Computed values

an O vacancy holding one H in amorphous InGaZnO4 of low density (4.75 g/cm³), mean over 3 sites with 3 In around the site
functional: HSE06
remark: a learned potential made the glass; not checked against measurements
min. single-hop energy barrier for hydroxyl formation from H bound to metal, charge state +1: 1.27 eV
minimum single-hop migration barrier of H among metal sites, q = +1: 2.02 eV